compound  space group  case  theory  remark  DOS near E_F (about ±0.4 eV) [states/eV per atom]
Hf4Co7Ge6  Im-3m  Nb substituting for Co (6-fold site), 1 in 14  DFT (PBEsol)  -  0.522
La4Pt  I4/m  neutral point defect H(i), 25-atom simulation cell  hybrid DFT (HSE06)  -  0.971
Hf5Mo5Ge6  P321  -  HSE12s  -  0.491
Ba8Pd3Cu  R-3m  neutral point defect V(Pd), 24-atom simulation cell  r2SCAN+D3(BJ)-ATM+SOC  -  0.855
Au8Ag3Ga2  Cmmm  neutral point defect V(Ag) (10-fold site), 26-atom simulation cell  SG4  -  0.303
La5Ga2Sn  I4/mcm  neutral point defect Sn(La) (6-fold site), 32-atom simulation cell  HISS  -  0.607
Ti8C3N2  C2/m  neutral point defect V(Ti) (next to 2 C and 1 N), 26-atom simulation cell  hybrid DFT (HSE06)  -  0.350
Sr2Pd4PSb3  P-4m2  -  OFR2  -  0.487
hexagonal close-packed titanium  -  point defect Sr(Ti), 2.08% Sr doping  optPBE-vdW  -  1.333
InGa5N5As  Cm  neutral point defect V(N) (site 4 of 5), 36-atom simulation cell  DFT (r2SCAN)  -  0.107
Ru2InPb3  Fmmm  -  GAM  -  0.913
Mg2PdAu4Zn  P4/mmm  Ga substituting for Au, 1 in 16  r2SCAN+rVV10+SOC  doubtful  0.281